First-principles data

rev-vdW-DF2 predicts that the reaction Ir(C2H4)2(Cp)* + O* → Ir(cyclo[CCHCHCHCH])(C2H4)2* + OH* on Ir(100) (remark: this method missed its lab check; a lower minimum lies just before the saddle; DFT didn't follow the whole path) has an E_a relative to separately adsorbed reactants of 0.20 eV.